Ti₂Pd₃ (C2/m) by DFT (PBEsol) → avg. distance from Pd to its 12 NNs 2.763 Å
Co₃Pt₆NiPd₂ (P1̄) by DFT (PBEsol) → avg. distance from Pd to its 12 NNs 2.696 Å